crystal	space group	functional	remark	E_form [eV per atom]	experimental value
Co₆MoTi	P4/mmm, #123	PBEsol	-	-0.2	-
CdSrP	P6̄m2, #187	PET-OMat-S (machine-learned potential)	-	-0.6	-
defect chalcopyrite Ga₂ZnS₄	-	r²SCAN+rVV10	doubtful: it includes the strain energy of another functional's geometry	-0.9	-
Ga₂In₂S₂TeSe	P31m, #157	PET-MAD-S 1.6+D3(BJ) (machine-learned potential)	-	-0.6	-
Al₃Ga₃As₅P	P3m1, #156	PBEsol	-	-0.4	-
γ-GeTe	Pnma, #62	PET-OMat-S (machine-learned potential)	doubtful: it includes the strain energy of another functional's geometry	-0.1	GeTe (R3m): formation enthalpy = -7.8 kcal/mol (298 K)
NaLi2F3	P2/m	PBE	doubtful: it includes the strain energy of another functional's geometry	-2.8	-
ZnHgO₂	P3m1, #156	r2SCAN	-	-0.9	-
WAs2	C2/m	PET-OMat-S (machine-learned potential)	-	-0.1	-
Ta₂Se₅	Cmmm, #65	PBE	-	-0.4	-
AuSbAsBr	R3m, #160	PBEsol	-	0.0	-
NbTaN₂	Imm2, #44	PBEsol	-	-1.4	-
NiPd	C2/m, #12	r2SCAN	doubtful: it includes the strain energy of another functional's geometry	0.0	-
In₅P₄As	Imm2, #44	SevenNet-l3i5 (machine-learned potential)	-	-0.2	-
SnGe3	C2/m	PBEsol	-	0.0	-
SnGeGaSb3Te8	Pm	PBE+D3(BJ)	-	-0.1	-